Computed values

compound  space group  theory  bulk modulus [GPa]
Y4P3Bi  Pm-3m, #221  PET-OMat-S (machine-learned potential)  71
RhPt2Ni5  I4/mmm, #139  MACE-MPA-0 (machine-learned potential)  220
MoGeO4  I41md, #109  PET-OMat-S (machine-learned potential)  207
ordered Hf0.5Zr0.5N  P-6m2, #187  DFT (PBEsol)  274
La4PtNiPd2  Pmm2, #25  DFT (PBEsol)  77
ordered K0.25Rb0.75LiTe  I4mm, #107  DFT (PBEsol)  20
PdCu2Sn2  P-6m2, #187  PET-OMat-S (machine-learned potential)  97
HfAgAu7  Fmm2, #42  MACE-MPA-0 (machine-learned potential)  121
MnZrS3  P21/m, #11  MACE-MPA-0 (machine-learned potential)  82
BaTiNiAs2  I-4m2, #119  PET-OMat-S (machine-learned potential)  60
Ta3Ti2V2C7  R-3m, #166  PET-OMAD-S (machine-learned potential)  280
RbKLiAs  P21/m, #11  r2SCAN meta-GGA  17
Y5PtTe4  I4/mmm  PET-OMat-S (machine-learned potential)  59
TaNbMoP3  Cm, #8  PET-OMat-S (machine-learned potential)  194
Li2BeSi  Imm2  r2SCAN meta-GGA  66
B2 YAl  -  DFT (PBEsol)  68
Zr2TiN2  C2/m  PET-MAD-S 1.6 (machine-learned potential)  182
Zr4FeGa  P4/mcc, #124  MACE-MPA-0 (machine-learned potential)  95
ordered IrIn0.2Al0.8  P4/mmm, #123  DFT (PBEsol)  231
BeZn7Te8  Amm2, #38  MACE-MPA-0 (machine-learned potential)  48
ordered CdS0.5Te0.25Se0.25  I-4, #82  DFT (PBEsol)  54
Nb2Ti3C5  C2/m  DFT (PBEsol)  289
NaLi2TeF  P4/mmm, #123  DFT-LDA  44
La2Ni2Zn  C2/m, #12  r2SCAN meta-GGA  74